First-principles data

(10$\bar{1}$2)-oriented N$_{2}$SnZn surface in P3m1; r²SCAN; surface energy: 1.5 J/m²
(20$\bar{1}$)-oriented Ge$_{4}$La$_{3}$N$_{11}$Ti$_{2}$ surface in Pc; r²SCAN (remark: may be polar); surface energy: 1.5 J/m²
(001)-oriented CuFe$_{4}$Ni$_{3}$ surface in I4/mmm; r²SCAN; surface energy: 2.5 J/m²
(201)-oriented Au$_{3}$Ba$_{3}$Mg surface in C2/m; r²SCAN; surface energy: 0.5 J/m²
Ta2MnB2 in P4/mbm, (110) surface; r²SCAN; surface energy: 3.4 J/m²
CsRbCd2MnTe4 in Ima2, (100) surface; r2SCAN+rVV10 (remark: may be polar); surface energy: 0.7 J/m²
(110)-oriented SSe$_{8}$ surface in C2; r2SCAN+rVV10; surface energy: 0.2 J/m²
(310)-oriented Co$_{8}$La$_{3}$ surface in Im$\bar{3}$m; r²SCAN; surface energy: 1.1 J/m²
(011)-oriented Ge$_{5}$Nb$_{19}$ surface in P2/m; r²SCAN; surface energy: 2.2 J/m²
(111)-oriented HfPtRuSb$_{2}$Zr surface in Pmm2; r²SCAN (remark: may be polar); surface energy: 1.9 J/m²
BaLa3SbSi3O13 in P21, (001) surface; r²SCAN; surface energy: 1.1 J/m²
BaHfF6 in R-3, (11-20) surface; r²SCAN; surface energy: 0.3 J/m²
(11$\bar{2}$)-oriented Ac$_{2}$Be$_{2}$O$_{5}$ surface in C2/c; r²SCAN (remark: may be polar); surface energy: 1.2 J/m²
(210)-oriented Pt$_{4}$Si$_{3}$Zn surface in Pmn2$_{1}$; GGA-PBEsol; surface energy: 1.5 J/m²
(110)-oriented Mg$_{2}$O$_{3}$V surface in I4/mmm; r²SCAN; surface energy: 1.2 J/m²
(100)-oriented zircon LuO$_{4}$V surface; r²SCAN; surface energy: 0.7 J/m²
(001)-oriented Au$_{5}$Ca$_{2}$Zn$_{5}$ surface in Pmmm; r²SCAN; surface energy: 0.9 J/m²
(010)-oriented AlCu$_{6}$Si surface in Pmm2; r²SCAN; surface energy: 1.2 J/m²
(11$\bar{2}$0)-oriented Cu$_{5}$FeS$_{9}$Zn$_{3}$ surface in P31m; r²SCAN; surface energy: 0.6 J/m²
(311)-oriented B$_{12}$Ti surface in Fm$\bar{3}$m; r²SCAN (remark: perhaps lowered by a distortion); surface energy: 2.4 J/m²
(100)-oriented ordered Cs$_{0.5}$Li$_{0.5}$GaSeCl$_{2}$ surface in P1; r²SCAN; surface energy: 0.1 J/m²
(110)-oriented AlNa$_{2}$NbO$_{5}$ surface in Cc; r²SCAN; surface energy: 1.1 J/m²
(001)-oriented FOSb surface in P2$_{1}$2$_{1}$2$_{1}$; r2SCAN+D4; surface energy: 0.1 J/m²
Zr5Pt2Au3In3Sn2 in Imm2, (071) surface; r²SCAN (remark: may be polar); surface energy: 1.6 J/m²